Computed values

We ran r2SCAN on RbCdInI₄Br₂ (C2, no. 5) (+0.75% biaxial strain in the (001) plane) and found that its volume is 42.7 Å³/atom.